Computed values

GGA-PBEsol run on Si(100)-(2×1):H,OH (one of each per dimer, OH at the same end of every dimer in a row), band of the bend of OH bonded to Si (one mode per cell) at the reacting site before the step O-H* + SiMe3(NMe2) → O-SiMe3* + HNMe2, simulation cell of 1.2 nm² finished: harmonic wavenumber = 876 cm-1
RPBE at r2SCAN's lattice run on alpha-quartz SiO2 (space group P3221), vacancy of Si next to interstitial H, charge +1, C1 symmetry, local vibrational mode: the highest of 3 found about its light atoms, mainly a stretch of O-H (remark: further local modes may be missing; may depend on the cell's size and k-points) finished: harmonic wavenumber = 3732 cm-1
GGA-PBEsol run on (0001)-oriented β-Si₃N₄ with 6.0 NH₂ and 6.0 NH surface species per nm², band of the rock of CH3 bonded to Si (mixed with the antisymmetric Si-C stretch of CH3 bonded to Si; the 3rd highest in wavenumber of 3 such; one mode per cell) at the reacting site after the step N-H* + SiMe2(NMe2)2 → N-SiMe2(NMe2)* + HNMe2, simulation cell of 1.5 nm² (remark: such values missed their lab check in r2SCAN+rVV10; the product may have lower forms) finished: harmonic wavenumber = 652 cm-1
rev-vdW-DF2 run on hydroxylated (-111) face of monoclinic-phase HfO₂ with singly coordinated OH at 2.3 nm⁻² and bridging OH at 2.3 nm⁻², band of the bend of OH bonded to two Hf (the 3rd highest in wavenumber of 4 such; one mode per cell) at the reacting site after the step O-H* + SiMe3(NMe2) → O-SiMe3* + HNMe2, simulation cell of 1.3 nm² (remark: such values missed their lab check in r2SCAN+rVV10; the product may have lower forms) finished: harmonic wavenumber = 795 cm-1